First-principles data

the aqueous equilibrium [Pt(C3H3O4)(H2O)3]⁺ ⇌ [Pt(C3H2O4)(H2O)2] + H2O + H⁺, ligand, in any protonation state: malonate by ωB97M-V/SMD//B3LYP-D4 with 12 explicit outer waters (remark: this method missed its lab check; the method's mean absolute error on like measurements is 1.6 log units) => −log Ka at 25 °C -1.6, standard Gibbs free energy of reaction at 25 °C -9.0 kJ/mol
hafnon (hafnium silicate), O vacancy defect adjacent to Si-site B, charge +1, Cs symmetry, atom: the defect's B, with 3 O as neighbours by r2SCAN => on-site force constant along the stiffest axis (all other atoms fixed) 48.2 eV/Å², middle eigenvalue of the on-site force-constant matrix with all other atoms held fixed 38.9 eV/Å², lowest eigenvalue of the single-atom Hessian (all other atoms frozen) 17.2 eV/Å²